Simulation summary

Pt2Si on AlN(0001); r2SCAN with HSE06 band edges (remark: this method failed its lab check); E_c − E_F at the interface: 3.14 eV; E_F − E_v at the interface: 2.47 eV
c-BN(001) contacted by ScRe₂; r2SCAN with HSE06 band edges (remark: this method failed its lab check); E_c − E_F at the interface: 2.80 eV; E_F − E_v at the interface: 2.98 eV
orthorhombic YGe(010)/orthorhombic AgCu₂PS₄(010) stack; r2SCAN+rVV10 with HSE06 band edges (remark: this method failed a lab check: a barrier's change between two metals on one substrate); E_c − E_F at the interface: 1.87 eV; E_F − E_v at the interface: 0.62 eV
fcc Au(111)/hexagonal MgTe(10-10) stack; r2SCAN+rVV10 with HSE06 band edges (remark: this method failed a lab check: a barrier's change between two metals on one substrate); E_c − E_F at the interface: 1.72 eV; E_F − E_v at the interface: 1.39 eV
WP2 on 6H-SiC(0001); r2SCAN with HSE06 band edges (remark: this method failed its lab check); E_c − E_F at the interface: 1.13 eV; E_F − E_v at the interface: 1.78 eV
Be in place of Ga at the interface of HfN(111) on GaN(0001), 2.85×10¹⁴ per cm²; DFT-HSE06 (remark: another sort of site lies lower; the cell has a built-in field; a lone dopant may differ; an idealized interface; the same calculation in r2SCAN failed its lab check on Si and Ge); electron Schottky barrier height: 1.73 eV; barrier height for hole injection from the contact: 1.47 eV
Pt(111)/WS₂ monolayer; r2SCAN+rVV10 with HSE06 band edges (remark: this method failed a lab check: a barrier's change between two contacts, against spectra); E_c − E_F at the interface: 1.063 eV; E_F − E_v at the interface: 1.003 eV
TiN(001) on Ga2O3(100) (β-gallia structure); r2SCAN+rVV10 with HSE06 band edges; E_c − E_F at the interface: -0.01 eV; vs experimental value: TiN on Ga2O3 (β): Schottky barrier for electrons 0.98 eV (3e+17 carriers per cm³, n-type, TiN by ALD at 350 C, ideality factor 1.09, I-V)